When the (102) surface of BaZnPF [P4/nmm] is calculated with r2SCAN+rVV10, the electron affinity E_ea calculated with a semilocal XC functional is 2.93 eV and the depth of the valence band maximum below the vacuum level in semilocal DFT is 3.64 eV.
When the (100) surface of defect chalcopyrite CdGa2S4 [I-4] is calculated with r2SCAN+rVV10 (remark: about 0.5 eV less on a face of like energy), the electron affinity E_ea calculated with a semilocal XC functional is 4.75 eV and the depth of the valence band maximum below the vacuum level in semilocal DFT is 7.50 eV.
When the (121) surface of SrAu2O4 [I41/a] is calculated with r2SCAN+rVV10 (remark: about 0.4 eV more on a face of like energy), the electron affinity E_ea calculated with a semilocal XC functional is 4.05 eV and the depth of the valence band maximum below the vacuum level in semilocal DFT is 6.01 eV.
We ran r2SCAN+rVV10 on the (100) Ag2HgSnTe2S2 surface [C2, No. 5] and found that its electron affinity E_ea calculated with a semilocal XC functional is 4.79 eV and its depth of the valence band maximum below the vacuum level in semilocal DFT is 5.01 eV.
We ran r2SCAN+rVV10 on the (001) Ruddlesden–Popper Ba3Zr2O7 surface and found that its electron affinity E_ea calculated with a semilocal XC functional is 0.40 eV and its depth of the valence band maximum below the vacuum level in semilocal DFT is 4.14 eV.
We ran r2SCAN+rVV10 on the (11-20) surface of CsBiF6 [R-3] and found that its electron affinity E_ea calculated with a semilocal XC functional is 6.21 eV and its depth of the valence band maximum below the vacuum level in semilocal DFT is 10.14 eV.
We ran r2SCAN+rVV10 on the (101) surface of Ca2ZnSi2O7 [P-421m] and found that its electron affinity E_ea calculated with a semilocal XC functional is 1.93 eV and its depth of the valence band maximum below the vacuum level in semilocal DFT is 6.61 eV.
We ran r2SCAN+rVV10 on the (100) Ca3ZrO5 surface [I4/mcm, No. 140] (remark: a learned potential puts a cut that couldn't be used 0.19 J/m² lower; the crystal distorts in a learned potential) and found that its electron affinity E_ea calculated with a semilocal XC functional is -0.25 eV and its depth of the valence band maximum below the vacuum level in semilocal DFT is 2.89 eV.
We ran r2SCAN meta-GGA on the (001) T-GdTaO4 surface and found that its electron affinity E_ea calculated with a semilocal XC functional is 2.87 eV and its depth of the valence band maximum below the vacuum level in semilocal DFT is 7.76 eV.
When the (110) Ag3InGa2Se6 surface [I-4, No. 82] is calculated with r2SCAN+rVV10, the electron affinity E_ea calculated with a semilocal XC functional is 4.89 eV and the depth of the valence band maximum below the vacuum level in semilocal DFT is 5.65 eV.
When the (001) BiInTe surface [Pnma, No. 62] is calculated with r2SCAN+rVV10, the electron affinity E_ea calculated with a semilocal XC functional is 4.64 eV and the depth of the valence band maximum below the vacuum level in semilocal DFT is 4.97 eV.
We ran r2SCAN meta-GGA on the (11-20) surface of Ag2Ta4O11 [R-3c] and found that its electron affinity E_ea calculated with a semilocal XC functional is 4.24 eV and its depth of the valence band maximum below the vacuum level in semilocal DFT is 7.14 eV.